Computed values

When the (10-10) surface of MgSc3In2 (space group P-3m1) (12.9 Å film) is calculated with HSE06 (remark: doubtful: it includes the strain energy of another functional's geometry), the surface energy is 1.27 J/m².
We ran r2SCAN-L on a (11-20) slab of NiSrF₆ (space group No. 166) (10.7 Å thick film) (remark: doubtful: it includes the strain energy of another functional's geometry) and found that its surface energy is 0.28 J/m².
When the (100) surface of Ti2NiAs (space group P21/m) (9.3 Å film) is calculated with r2SCAN, the surface energy is 1.79 J/m².
When a (110) slab of Al₃NiRu₂ (space group No. 123) (8.4 Å thick film) is calculated with HSE06 (remark: doubtful: it includes the strain energy of another functional's geometry), the surface energy is 2.32 J/m².
When a (010) slab of AuPtCa₂ (space group No. 11) (4.4 Å thick film) is calculated with r2SCAN+SOC (remark: doubtful: it includes the strain energy of another functional's geometry), the surface energy is 0.93 J/m².
When a (100) slab of Pt₈Hf (space group No. 139) (4.2 Å thick film) is calculated with HSE06 (remark: doubtful: it includes the strain energy of another functional's geometry), the surface energy is 2.33 J/m².
When a (101) slab of ThCr2Si2-type Ru₂BaAs₂ (3.9 Å thick film) is calculated with r2SCAN+rVV10 (remark: doubtful: it includes the strain energy of another functional's geometry), the surface energy is 1.47 J/m².
We ran r2SCAN on a (100) slab of SrTeF₆ (space group No. 12) (4.5 Å thick film) and found that its surface energy is 0.32 J/m².
When a (110) slab of Ni₂RhSc₃ (space group No. 123) (4.4 Å thick film) is calculated with r2SCAN, the surface energy is 1.43 J/m².
When a (11-20) slab of Al₄CdSb₄S (space group No. 160) (8.7 Å thick film) is calculated with WC (remark: doubtful: it includes the strain energy of another functional's geometry), the surface energy is 0.58 J/m².
We ran PBEsol on a (110) slab of ordered Hf₀.₅Zr₁.₅Pd (space group No. 99) (7.0 Å thick film) and found that its surface energy is 1.98 J/m².
When the (11-20) surface of HgZn3S3Te (space group P3m1) (6.0 Å film) is calculated with HSE06, the surface energy is 0.23 J/m².